Simulation summary

HSE06 on r²SCAN geometries predicts that an O atom (bonded to 2 Ga and 1 Zn at 1.80 to 2.00 Å) in amorphous InGaZnO4 cooled from the melt at 3 K/ps (defect-free, quenched sample 1) (remark: such values missed their lab check; a learned potential made the glass) has a NQCC C_Q for ¹⁷O of 4.94 MHz.